First-principles data

compound  system  method  remark  Ti 2p3/2 relative binding energy (substrate line set to zero) [eV]
bare TiN(100)  surface Ti atom (bonded to 5 N, and to Cl of the adsorbate; 0.1 Å above the adsorbate-free surface's top heavy atom) beside the adsorbed product of the step BCl3 → BCl2* + Cl*, coverage 0.86 per nm²  PBEsol ΔSCF on r²SCAN+rVV10 geometries  its lab check passed, but had no case like this; the product may have lower forms  0.44
bare anatase TiO2(101)  surface Ti atom (bonded to 5 O, and to Cl of the adsorbate; 0.8 Å below the adsorbate-free surface's top heavy atom) beside intact adsorbed HCl, coverage 0.86 per nm²  PBEsol ΔSCF on r²SCAN+rVV10 geometries  its lab check passed, but had no case like this; less sure for a transition metal in a compound  -0.03